First-principles data

intermetallic CaLaPt4 (space group F-43m, no. 216), neutral calcium vacancy, 24-atom cell; r2SCAN+SOC; density of states N(E) averaged over approximately EF ± 0.4 eV: 0.575 states/eV per atom
intermetallic Y3Ni2Ag3 (space group P-62m, no. 189); DFT-r2SCAN; density of states N(E) averaged over approximately EF ± 0.4 eV: 0.605 states/eV per atom
intermetallic Pd2AuGa2 (space group P4/mbm, no. 127), zinc-for-gold substitution, 1 in 6; BEEF-vdW (remark: doubtful); density of states N(E) averaged over approximately EF ± 0.4 eV: 0.271 states/eV per atom
calcium platinum nickel silicide Ca2Pt3NiSi4 (space group P-4m2, no. 115); DFT-HSE06; density of states N(E) averaged over approximately EF ± 0.4 eV: 0.361 states/eV per atom
TiCr2 (space group Fd-3m), Sb substituting for Ti, 25% Sb; HISS+SOC; density of states N(E) averaged over approximately EF ± 0.4 eV: 0.359 states/eV per atom
Fe5GaP (space group P4/mmm); PBEsol+SOC; density of states N(E) averaged over approximately EF ± 0.4 eV: 0.848 states/eV per atom; largest local magnetic moment (spin contribution): 2.286 Bohr magnetons; magnitude of the largest atomic orbital magnetic moment: 0.069 Bohr magnetons
Sr2Rh4InAs3 (space group C222), Au substituting for Rh (site 2 of 3), 1 in 12; HISS; density of states N(E) averaged over approximately EF ± 0.4 eV: 0.375 states/eV per atom
yttrium platinum silicide Y2PtSi3 (space group P6/mmm, no. 191), zinc-for-silicon substitution, 1 in 12; optB88-vdW; density of states N(E) averaged over approximately EF ± 0.4 eV: 0.378 states/eV per atom
A15 Ta3Au (space group Pm-3n, no. 223), beryllium-for-gold substitution, 1 in 8; r2SCAN+SOC; density of states N(E) averaged over approximately EF ± 0.4 eV: 0.931 states/eV per atom
A15 Mo3Pt, palladium-for-platinum substitution, 1 in 8; DFT-HSE06; density of states N(E) averaged over approximately EF ± 0.4 eV: 0.784 states/eV per atom
Ti5Ga2Sn (space group Fmmm), Al substituting for Sn, 1 in 4; DFT-PBEsol; density of states N(E) averaged over approximately EF ± 0.4 eV: 1.250 states/eV per atom
intermetallic Cu3Al (space group I4/mmm, no. 139), palladium-for-copper substitution (site 2 of 2), 4.17% Pd; HSE03; density of states N(E) averaged over approximately EF ± 0.4 eV: 0.239 states/eV per atom
platinum germanide PtGe2 (space group P-1, no. 2), neutral platinum on the germanium site (site 1 of 2), 36-atom cell; EV93; density of states N(E) averaged over approximately EF ± 0.4 eV: 0.393 states/eV per atom
intermetallic Ba2Rh3IrSn4 (space group P-4m2, no. 115); DFT-r2SCAN; density of states N(E) averaged over approximately EF ± 0.4 eV: 0.589 states/eV per atom
LaPdGe2 (space group Cmcm); optB88-vdW; density of states N(E) averaged over approximately EF ± 0.4 eV: 0.436 states/eV per atom
intermetallic CrPd14Ag (space group P4/mmm, no. 123), neutral palladium vacancy (site 4 of 5), 32-atom cell; SCAN+rVV10; density of states N(E) averaged over approximately EF ± 0.4 eV: 1.196 states/eV per atom; electron spin polarization in an energy window around EF: 26.91 %; net magnetic moment of the simulation cell (spin only): 2.125 Bohr magnetons; largest local magnetic moment (spin contribution): 3.323 Bohr magnetons
La2Ir3AgGa4 (space group P-4m2), neutral Ga vacancy (site 2 of 3), 30-atom cell; DFT-HSE06; density of states N(E) averaged over approximately EF ± 0.4 eV: 0.523 states/eV per atom
ordered W0.5Mo0.5Rh (space group I4/mmm, no. 139), neutral rhodium vacancy, 32-atom cell; r2SCAN+rVV10; density of states N(E) averaged over approximately EF ± 0.4 eV: 0.641 states/eV per atom
intermetallic ScAgGa (space group P31m, no. 157), neutral hydrogen in an interstitial position, 27-atom cell; DFT-HSE06; density of states N(E) averaged over approximately EF ± 0.4 eV: 0.321 states/eV per atom
RuPt4Cu2Al (space group P4/mmm), neutral Al-on-Cu antisite (next to 4 Al and 8 Pt), 32-atom cell; DFT-HSE06; density of states N(E) averaged over approximately EF ± 0.4 eV: 0.486 states/eV per atom
yttrium aluminum nitride Y3AlN (space group Cmcm, no. 63), (110) surface, 10.2 Å film; DFT-HSE06; density of states N(E) averaged over approximately EF ± 0.4 eV: 0.522 states/eV per atom
ordered HfAs0.5P0.5 (space group R-3m, no. 166), zirconium-for-hafnium substitution, 1 in 32; DFT-r2SCAN; density of states N(E) averaged over approximately EF ± 0.4 eV: 0.393 states/eV per atom
intermetallic Ag7In3 (space group C2/m, no. 12); DFT-HSE06; density of states N(E) averaged over approximately EF ± 0.4 eV: 0.249 states/eV per atom
nickel telluride NiTe5 (space group P2/m, no. 10); DFT-HSE06; density of states N(E) averaged over approximately EF ± 0.4 eV: 0.343 states/eV per atom